Simulation summary

With r²SCAN, we obtain for orthorhombic Co4 Sc1 Si4 Zr1 (#65) (remark: doubtful: it includes the strain energy of another functional's geometry) an E_mix (ref. ScCo₂Si₂ and ZrCo₂Si₂, both I4/mmm) of 2.269 meV/atom.